DFT results

When a defect pair of a vacancy on the N sublattice and a substitutional O impurity at the N site (V_N–O_N) in β-Si3N4 (charge -1, spin 1/2, on the N site with 3 Si at a mean 1.73 Å and the N site with 3 Si at a mean 1.74 Å, about Cs symmetry, nucleus: N with 3 Si at 1.68 to 1.73 Å, 3.23 Å from the atom with the most spin, mean of 2 alike) is calculated with r2SCAN on HSE06 geometries, the ¹⁴N quadrupole coupling constant e²qQ/h is -1.74 MHz and the Voronoi spin population of the atom is 0.004 electrons.
When O on N's site next to interstitial H in wurtzite AlN (space group P63mc) (charge +1, spin 1/2, about Cs symmetry, nucleus: N with 4 Al at 1.89 to 1.91 Å and 1 H at 2.08 Å, 2.08 Å from the atom with the most spin, mean of 2 alike) is calculated with r2SCAN on HSE06 geometries (remark: this charge is never the stable one), the ¹⁴N quadrupole coupling constant e²qQ/h is 0.45 MHz and the Voronoi spin population of the atom is 0.087 electrons.
We ran HSE06 hybrid DFT on a vacancy on the N sublattice (V_N) in wurtzite GaN (charge 0, spin 1/2, about Cs symmetry, nucleus: N with 4 Ga at 1.94 to 1.95 Å, 3.82 Å from the atom with the most spin, mean of 2 alike) (remark: the sign means little, as η is near 1) and found that its ¹⁴N quadrupole coupling constant e²qQ/h is 0.29 MHz and its quadrupolar asymmetry parameter ηQ is 0.91.
We ran r2SCAN on HSE06 geometries on a substitutional O impurity at the N site (O_N) in h-BN (at the measured lattice, charge 0, spin 1/2, about Cs symmetry, nucleus: N with 3 B at 1.44 to 1.45 Å, 3.9 Å from the atom with the most spin, mean of 2 alike) and found that its ¹⁴N quadrupole coupling constant e²qQ/h is 0.04 MHz and its Voronoi spin population of the atom is 0.005 electrons.